GaAl4N2P3 (I-4m2) by mBEEF -> average electron effective mass 0.16 m0
MgMnBi2S4Cl2 (C2/m) by DFT (r2SCAN) (remark: not the ground state) -> average electron effective mass 0.50 m0
Sr2Sc4S5O3 (Amm2) by DFT (PBEsol) -> average electron effective mass 0.59 m0
tetragonal H4NI by DFT (LDA) -> average electron effective mass 0.28 m0
CaPb4S5 (Immm) by WC -> average electron effective mass 0.26 m0
Cd3Zn3S2Te3Se (Pm) by DFT (PBEsol) -> average electron effective mass 0.08 m0
Sc3Al2As3Se3 (Pmm2) by rMS-RPBEl (remark: doubtful) -> average electron effective mass 0.44 m0
Mo2S3Te (C2/m), two-dimensional structure, 3 monolayers by HSE12s (remark: doubtful) -> average electron effective mass 0.59 m0